When orthorhombic Sr₂Ru₂O₇ in Cmc2₁ is calculated with DFT (r2SCAN), the average volume per atom is 12.9 Å^3/atom.